Simulation summary

[SevenNet-0 (machine-learned potential)] PdRuF₆ (R3̄): arithmetic mean of the Voigt and Reuss shear moduli = 14.30 GPa, aggregate Young's modulus Y (VRH) = 33.51 GPa, elastic stiffness constant C11 = 29.49 GPa, elastic stiffness constant C12 = -0.70 GPa, elastic stiffness constant C13 = 17.72 GPa, elastic stiffness constant C33 = 51.08 GPa
[DFT (PBEsol)] HfTaB₄ (P6/mmm): density of states within about 0.2 eV of the Fermi energy = 0.210 states/eV per atom, arithmetic mean of the Voigt and Reuss shear moduli = 237.7 GPa, aggregate Young's modulus Y (VRH) = 561.1 GPa, elastic stiffness constant C11 = 622.2 GPa, elastic stiffness constant C12 = 110.9 GPa, elastic stiffness constant C13 = 172.7 GPa
[DFT (PBEsol)] LiLa2AuO2Te2 (P-4m2), on the lattice of LiLa2AuO2Se2 (remark: without LO-TO splitting): highest optical phonon frequency at Γ = 431 cm⁻¹
[WC] AgAuIn2 (Amm2) (remark: doubtful): mean Fermi velocity ⟨v_F⟩ = 11.08 10⁵ m/s
[PET-OMat-S (machine-learned potential)] VFeP (P63/mmc): incompressibility = 223 GPa
[DFT (PBEsol)] K₂NaLiTeSe (I2₁2₁2₁): volume per atom = 29.1 Å³/atom
[DFT (r2SCAN)] NaInSe₂ (P3̄m1), under biaxial strain of -1% in the (0001) plane: static ε_r = 14.6
[DFT (PBEsol)] Ag₄AuSn (C2), uniaxial [001] strain of -3.6%: lowest zone-center optical phonon frequency (negative if imaginary) = 63.01 cm⁻¹
[BEEF-vdW] MoNi₂Al (P4/mmm): volume per atom = 12.7 Å³/atom
[DFT (LDA)] YLuSi2O7 (C2) (remark: doubtful: it includes the strain energy of another functional's geometry): ΔH_f = -3.61 eV/atom
[hybrid DFT (HSE06)] ZrRhPdPt (Pmmm): ΔH_f = -1.04 eV/atom
[SCAN+rVV10] BiVO4 (I41/amd), on the lattice of YVO4: theoretical VBM–CBM gap = 2.41 eV
[LAK] Zr₂MgIn (Pmmm): volume per atom = 23.0 Å³/atom
[optB86b-vdW] Cd3MoN4 (Pmn21): electron effective mass = 1.18 m_e
[hybrid DFT (HSE06)] Mn₂NiPt₉ (P3̄m1), under biaxial strain of +1.6% in the (0001) plane (remark: doubtful): volume per atom = 15.1 Å³/atom
[MACE-MPA-0 (machine-learned potential)] Hf₄NiGe (I422): elastic stiffness constant C44 = 59.42 GPa, polycrystalline Poisson's ratio ν (Hill average) = 0.331, longitudinal sound speed in the polycrystalline material = 4.071 km/s, speed of sound (shear waves, polycrystal) = 2.048 km/s, Debye temperature from elastic constants = 256.9 K
[PET-MAD-S 1.6 (machine-learned potential)] Cu2GaBSe4 (I-4): elastic stiffness constant C44 = 48.68 GPa, polycrystalline Poisson's ratio ν (Hill average) = 0.286, longitudinal sound speed in the polycrystalline material = 4.662 km/s, speed of sound (shear waves, polycrystal) = 2.553 km/s, Debye temperature from elastic constants = 315.7 K
[DFT (PBEsol)] NaTlFe₂S₄ (C2): ΔH_f = -0.59 eV/atom
[DFT (PBEsol)] IrRhP₂S₂ (P2₁): speed of sound (shear waves, polycrystal) = 3.977 km/s, Debye temperature from elastic constants = 534.5 K
[hybrid DFT (HSE06)] Ta₄Cu₂Ni (Cmmm): theoretical VBM–CBM gap = 0.00 eV
[DFT (PBEsol)] AgAlSiS4 (I-4), +0.5% biaxial strain in the (001) plane: static ε_r = 8.1
[hybrid DFT (HSE06)] CdP2 (Pna21): theoretical VBM–CBM gap = 2.13 eV [observed: CdP2 (phase not stated): band gap = 2.02 eV]
[DFT (r2SCAN)] Mo₆B₃C (Amm2): density of states within about 0.2 eV of the Fermi energy = 0.475 states/eV per atom
[PET-MAD-S 1.6+D3(BJ) (machine-learned potential)] Te4Sb3AsBr4 (Cm): lowest zone-center optical phonon frequency (negative if imaginary) = 34.67 cm⁻¹